Computed values

Formula & Space group & Case & Functional & Remark & Result \\
\hline
CaAgTaS4 & Cmcm, no. 63 & Sb_Ca defect, 1 out of 4 & DFT (PBEsol) & doubtful & total spin magnetic moment of the cell 0.327 μ_B; maximum spin magnetic moment on a single atom 0.059 μ_B \\
CaFeO2Cl & C2/m, no. 12 & V_Fe[0] defect, supercell size: 30 atoms & r2SCAN+rVV10 & not the ground state & total spin magnetic moment of the cell 22 μ_B; maximum spin magnetic moment on a single atom 3.710 μ_B \\
LaZnPS & R-3m & neutral Zn vacancy, 32-atom cell & r2SCAN+D3(BJ) & doubtful: the moment doesn't fit the electron count, so bands are partly filled on this k-mesh & total spin magnetic moment of the cell 1.53 μ_B; maximum spin magnetic moment on a single atom 0.154 μ_B \\
Ba3Sc4O9 & R-3m, no. 166 & Mn_Sc defect (site 2 of 2), 1 out of 12 & r2SCAN+rVV10 & - & total spin magnetic moment of the cell 4 μ_B; maximum spin magnetic moment on a single atom 3.423 μ_B \\
α-GeTe & R3m & Cr substituting for Ge, 12.5% Cr & DFT (PBEsol) & - & total spin magnetic moment of the cell 4 μ_B; maximum spin magnetic moment on a single atom 3.650 μ_B \\
Ga4Se3S & C2/m & neutral Se-on-Ga antisite (site 4 of 4), 32-atom cell & DFT-LDA & - & total spin magnetic moment of the cell 1 μ_B; maximum spin magnetic moment on a single atom 0.254 μ_B \\
Sn2WMoS8 & P-6m2 & Cl substituting for S (site 2 of 4), 12.5% Cl & MS2 & - & total spin magnetic moment of the cell 0.919 μ_B; maximum spin magnetic moment on a single atom 0.647 μ_B \\
zinc gallate (ZnGa2O4) & I4_1/amd, no. 141 & Pd_Ga defect, 1 out of 8 & vdW-DF2 & - & total spin magnetic moment of the cell 0.964 μ_B; maximum spin magnetic moment on a single atom 0.548 μ_B \\
In7NAs6 & R3m, no. 160 & V_In[0] defect (site 2 of 7), supercell size: 42 atoms & r2SCAN meta-GGA & doubtful: the moment doesn't fit the electron count, so bands are partly filled on this k-mesh & total spin magnetic moment of the cell 2.75 μ_B; maximum spin magnetic moment on a single atom 0.712 μ_B \\
Si8C7Ge & F-43m, no. 216 & P_C defect (site 2 of 2), 1 out of 28 & DFT-LDA & doubtful & total spin magnetic moment of the cell 0.000 μ_B; maximum spin magnetic moment on a single atom 0.000 μ_B \\
SiO2 & R-3 & Ga substituting for Si, 16.7% Ga & TASK & - & total spin magnetic moment of the cell 1 μ_B; maximum spin magnetic moment on a single atom 0.401 μ_B \\
titanium dioxide(B) & C2/m, no. 12 & As_O defect (site 2 of 4), 1 out of 24 & r2SCAN meta-GGA & - & total spin magnetic moment of the cell 1 μ_B \\
MgNiO2 & Pmmm, no. 47 & Cu_Ni defect, 1 out of 8 & DFT (PBEsol) & - & total spin magnetic moment of the cell 1 μ_B; maximum spin magnetic moment on a single atom 1.271 μ_B \\
Fr2ZnF4 & I4/mmm, no. 139 & O_F defect (next to 1 Zn), 1 out of 20 & r2SCAN meta-GGA & - & total spin magnetic moment of the cell 1 μ_B; maximum spin magnetic moment on a single atom 0.812 μ_B \\
In3Se2S & P3m1, no. 156 & P_Se defect (site 1 of 4), 1 out of 12 & rVV10 & doubtful & total spin magnetic moment of the cell 0.333 μ_B; maximum spin magnetic moment on a single atom 0.067 μ_B \\
orthorhombic antimony trisulfide & - & Pd_Sb defect (5-fold site), 1 out of 16 & r2SCAN+rVV10 & - & total spin magnetic moment of the cell 1 μ_B; maximum spin magnetic moment on a single atom 0.341 μ_B \\
rutile germanium dioxide & - & Co_Ge defect, 1 out of 16 & PBEsol+U+SOC & - & total spin magnetic moment of the cell 2.995 μ_B; maximum spin magnetic moment on a single atom 2.496 μ_B; maximum magnitude of the site-projected orbital moment 0.112 μ_B \\
MgSiO3 post-perovskite & Cmcm & Bi substituting for Si, 25% Bi & SCAN & - & total spin magnetic moment of the cell 1 μ_B; maximum spin magnetic moment on a single atom 0.419 μ_B \\
Rb2MnHgCl6 & R-3 & neutral Rb vacancy, 30-atom cell & DFT-LDA & not the ground state & total spin magnetic moment of the cell 14 μ_B; maximum spin magnetic moment on a single atom 4.517 μ_B \\
magnesium orthosilicate (Mg2SiO4) & P-3m1, no. 164 & Pt_Mg defect (site 2 of 2), 1 out of 12 & PBEsol+SOC & - & total spin magnetic moment of the cell 1.953 μ_B; maximum spin magnetic moment on a single atom 1.232 μ_B; maximum magnitude of the site-projected orbital moment 0.390 μ_B \\
Mg2Zn5O7 & Immm, no. 71 & Cu_Zn defect (site 2 of 3), 10% Cu-doped & PBEsol+D3(BJ) & - & total spin magnetic moment of the cell 0.997 μ_B; maximum spin magnetic moment on a single atom 0.561 μ_B \\
ordered CdSe0.75Te0.25 & Amm2, no. 38 & V_Cd[0] defect (next to 4 Se), supercell size: 32 atoms & PBEsol+D3 & doubtful: the moment doesn't fit the electron count, so bands are partly filled on this k-mesh & total spin magnetic moment of the cell 0.550 μ_B; maximum spin magnetic moment on a single atom 0.093 μ_B \\
In5AlAs2Sb4 & Pm, no. 6 & Hf_In defect (site 1 of 5), 1 out of 10 & DFT (PBEsol) & doubtful & total spin magnetic moment of the cell 0.495 μ_B; maximum spin magnetic moment on a single atom 0.179 μ_B \\
UV2O6 & P-31m, no. 162 & Nb_V defect, 25% Nb-doped & DFT (PBEsol) & - & total spin magnetic moment of the cell 8 μ_B; maximum spin magnetic moment on a single atom 1.389 μ_B \\
NaMgIrH6 & F-43m, no. 216 & Mn_Ir defect, 1 out of 4 & DFT (PBEsol) & - & total spin magnetic moment of the cell 2 μ_B; maximum spin magnetic moment on a single atom 1.989 μ_B \\
Ba3Au2Zn2As4 & P-3m1 & Cd substituting for Au, 1 in 6 & SOGGA & doubtful: the moment doesn't fit the electron count, so bands are partly filled on this k-mesh & total spin magnetic moment of the cell 0.535 μ_B; maximum spin magnetic moment on a single atom 0.018 μ_B \\
chalcopyrite zinc tin arsenide & - & Mn_Sn defect, 1 out of 10 & PBEsol+SOC & - & total spin magnetic moment of the cell 3.038 μ_B; maximum spin magnetic moment on a single atom 3.124 μ_B; maximum magnitude of the site-projected orbital moment 0.015 μ_B \\
NiZrF6 & R-3 & neutral Zr vacancy, 32-atom cell & optB88-vdW & doubtful & total spin magnetic moment of the cell 6 μ_B; maximum spin magnetic moment on a single atom 1.779 μ_B \\
In2Al5As7 & R3m, no. 160 & Zn_In defect (site 1 of 2), 1 out of 6 & DFT (PBEsol) & doubtful: it relaxed to a cell whose proportions differ from the given one's by over 8% & total spin magnetic moment of the cell 0.175 μ_B; maximum spin magnetic moment on a single atom 0.025 μ_B \\
TiSn2O6 & P4_2/mnm, no. 136 & Cl_O defect (site 2 of 2), 1 out of 24 & r2SCAN+D3(BJ)-ATM & - & total spin magnetic moment of the cell 1 μ_B; maximum spin magnetic moment on a single atom 0.282 μ_B \\
CrIr3 & Pm-3m & Ge substituting for Cr, 1 in 8 & DFT (PBEsol) & doubtful & total spin magnetic moment of the cell 7.277 μ_B \\
Ga2AlN3 & P-4m2, no. 115 & V_N[0] defect (site 1 of 3), supercell size: 48 atoms & r2SCAN+D3(BJ) & doubtful: the cell isn't fully relaxed & total spin magnetic moment of the cell 1 μ_B; maximum spin magnetic moment on a single atom 0.053 μ_B \\